compound	symmetry	system	method	E_vac − EF [eV]
orthorhombic Ga6Fe6Hf(011) slab	Immm, No. 71	outermost layer 2 Fe, subsurface 2 Ga	r²SCAN	4.03